First-principles data

H-transfer step from adsorbed CH₂CHCH(CH₂)O to the Mo(110) surface, CH₂CHCH(CH₂)O* → CH₂CH(O)CHCH* + H*
functional: rev-vdW-DF2
remark: this method missed its lab check
activation barrier from the adsorbed reactant: 0.41 eV